DFT results

PBEsol gives the (11-20) surface plane of ordered In₀.₅Al₀.₅N (R-3m) (4.6 Å thick film) a surface energy of 2.22 J/m². PBEsol gives the (001) surface plane of Nb1 P1 Se1 (Immm) (18.6 Å thick film) a surface energy of 1.20 J/m². PET-MAD-S 1.6 (machine-learned potential) predicts that the (11-20) surface plane of Cd1 Mg1 Se5 Zn3 (R3m) (8.2 Å thick film) has a surface energy of 0.39 J/m². r2SCAN predicts that the (010) surface of ZrPtSi2 (Pmc21) (20.8 Å film) (remark: doubtful: it includes the strain energy of another functional's geometry) has a surface energy of 2.44 J/m². LDA predicts that the (100) surface plane of ferroelectric orthorhombic ZrO₂ (10.5 Å thick film) (remark: doubtful: it includes the strain energy of another functional's geometry) has a surface energy of 1.70 J/m². In experiments on ZrO2 (amorphous), the mean surface energy is 0.5 J/m² (surface in air, drop solution calorimetry). r2SCAN predicts that the (110) surface plane of CsCl-type SiCo (5.9 Å thick film) (remark: doubtful: it includes the strain energy of another functional's geometry) has a surface energy of 1.29 J/m². PBE predicts that the (010) surface of FeSbS (P21/c) (8.8 Å film) (remark: doubtful: it includes the strain energy of another functional's geometry) has a surface energy of 0.88 J/m². PBE+D3(BJ) predicts that the (11-20) surface plane of Ag2 As1 Pb1 Sr2 (P-6m2) (9.4 Å thick film) has a surface energy of 0.89 J/m².